compound & space group & case & method & total magnetic moment per atom [Bohr magnetons per atom] \\
\hline
Cs2MnTe2 & Ibam & - & r2SCAN meta-GGA & 1.00 \\
MgMnOSe & No. 6 & (010) in-plane biaxial strain of -1% & DFT (PBE) & 0.00 \\
MnFePd$_{3}$Ni$_{3}$ & No. 25 & - & revPBE & 1.21 \\
InCo$_{3}$BiS$_{2}$ & No. 166 & - & DFT (PBEsol) & 0.12 \\
MnCoNi6 & P4/mmm & -3% uniaxial strain along [001] & DFT (PBE) & 1.12 \\
MnFeCo$_{3}$Ni$_{3}$ & No. 166 & - & DFT-LDA & 1.24 \\
FeMoPBi & No. 6 & - & DFT (PBE) & 0.30 \\
K$_{3}$Re$_{2}$OBr$_{10}$ & No. 139 & - & DFT (PBE) & 0.19 \\